AlN (aluminium nitride) (space group P6_3mc), decohesion at a (10-10) layer of antimony atoms substituting for nitrogen, wurtzite-type, 1 Sb per 4 planar primitive cells (1.62 at./nm²), electrically neutral cell, fracture through the 1.79 Å gap between atomic planes, Al and N in the outermost layer of each face by r2SCAN → rigid-body separation energy E_sep at a crack opening of 0.25 Å 0.514 J/m^2, rigid-body separation energy E_sep at a crack opening of 0.45 Å 1.262 J/m^2, rigid-body separation energy E_sep at a crack opening of 0.65 Å 2.031 J/m^2, rigid-body separation energy E_sep at a crack opening of 0.9 Å 2.870 J/m^2, rigid-body separation energy E_sep at a crack opening of 1.4 Å 3.994 J/m^2, rigid-body separation energy E_sep at a crack opening of 2.2 Å 4.726 J/m^2
manganese at the Σ13 (31-40)[0001] symmetric tilt boundary of hexagonal close-packed Ru, areal solute density 1/0.83 nm⁻² by PBEsol (remark: only its sign in r2SCAN was checked against measurements) → free-surface minus interface segregation energy per solute atom (Rice-Wang, negative = embrittling), with the most stable site on either fracture surface -0.60 eV
a-Ga-Zn-O (cation ratio Ga:Zn = 1:2), Zn atom (bonded to 4 O; 2.60 Å from the defect) at interstitial H (charge -1; as a hydroxyl; nearest metals Ga at 2.3 Å, Zn at 2.4 Å, Zn at 2.6 Å, Zn at 2.7 Å and Zn at 3.0 Å) by LAK on r²SCAN geometries (remark: such values missed their lab check; a learned potential made the glass; metals trap two of the electrons, and in HSE06 such forms are almost never as stable as charge +1; includes a lasting rearrangement of the glass) → ⁶⁷Zn quadrupole coupling constant (C_Q) -27.0 MHz
polar o-ZrO2 with 12.5% of the cations replaced by Gd and 3.12% of the O sites left vacant as compensation, Zr28Gd4O62 SQS supercell, one configuration, matched to the polar phase's (111) plane at 0% biaxial strain, own lowest-energy orientation by r2SCAN (remark: not checked against measurements) → pseudocubic short-axis length 5.127 Å, length of the middle pseudocubic axis 5.187 Å, longest pseudocubic axis 5.305 Å
Pt2Si (diplatinum silicide) (space group I4/mmm), freestanding [100]-oriented nanowire, 0.45 nm in diameter,, 4 atoms per unit cell, composition Pt2Si2 by r2SCAN → calculated Eg 0.08 eV
amorphous-phase As2Se3, one NH3 molecule, at the bottleneck of one simulation cell, centered 2.09 Å from the nearest atom of the unperturbed glass, shortest guest–host contact N···As 2.48 Å by PBE0-D3(BJ) on r²SCAN+rVV10 geometries (remark: not checked against measurements; a learned potential made the glass; a lower path may be missing) → permeation energy barrier ΔE_perm (top of the easiest pathway through the glass, with the free gas as zero) 0.03 eV
4H-SiC (space group P63mc), Pt on Si's site, 4H polytype, charge -2, spin 1, on the hexagonal site of Si, about C3v symmetry, nucleus: Pt with 4 C at 2.09 to 2.13 Å, part of the defect and with the most spin by HSE06 (remark: transition-metal guests' couplings missed their lab check; the ground state is unsure; much of the isotropic part may be the PAW potential's error; the orbital term is left out, and may be large) → isotropic ¹⁹⁵Pt hyperfine coupling constant A_iso -458 MHz
MgZn3Se4 (space group P-43m), interstitial B, an ordered alloy by r²SCAN with HSE06 band edges (remark: a lower state may be missing) → highest stable charge q 3 e, q_min (lowest stable charge state) -1 e
the reaction NH3* → NH2* + H* on Rh(211) precovered with 5.6 Cl per nm², 1.07 nm² cell by optB88-vdW//rev-vdW-DF2 (remark: not checked against measurements) → reaction energy E_rxn, non-interacting separate adsorbates 0.69 eV
TaSi2 (tantalum disilicide) (space group P6_222), S_i, host Si forced off its site and replaced there by S, exposed to 1 bar H2S + 1 bar H2, compound formation suppressed by PBEsol on rescaled r²SCAN geometries (remark: not checked against measurements) → log₁₀ solubility of S (S/host atomic ratio) at 100 °C -70.7, log₁₀ solubility of S (S/host atomic ratio) at 400 °C -40.2, log₁₀ solubility of S (S/host atomic ratio) at 800 °C -26.0
a-Ga-Zn-O (cation ratio Ga:Zn = 1:1), Zn atom (bonded to 4 O; 2.50 Å from the defect) at interstitial H (charge -1; as a hydroxyl; nearest metals Zn at 2.4 Å, Zn at 2.5 Å, Ga at 2.6 Å, Ga at 2.8 Å and Zn at 3.0 Å) by LAK on r²SCAN geometries (remark: such values missed their lab check; a learned potential made the glass; metals trap two of the electrons; includes a lasting rearrangement of the glass) → ⁶⁷Zn quadrupole coupling constant (C_Q) 34.3 MHz
isolated Zn adatom on clean m-HfO2(-111) by PBEsol (remark: the same calculation in r2SCAN+rVV10 missed its lab check on barriers) → minimum activation energy for surface diffusion by hopping 0.269 eV, hopping diffusion barrier E_hop along the next-easiest direction after the easiest 0.274 eV